First-principles data

low-density non-crystalline InGaZnO4 (mass density 5.53 g/cm³), O atom (bonded to 2 In and 1 Ga at 1.83 to 2.18 Å), melt-quench model no. 7, without defects by LAK on r2SCAN geometries (remark: such values missed their lab check; a learned potential made the glass) → nuclear quadrupole coupling constant C_Q of ¹⁷O 4.13 MHz